Simulation summary

With LDA, we obtain for GeSb<sub>2</sub>SeTe<sub>3</sub> (R3m) a bulk modulus of 45 GPa.
With PBEsol, we obtain for AsBiLa<sub>2</sub> (R-3m) a bulk modulus of 61 GPa.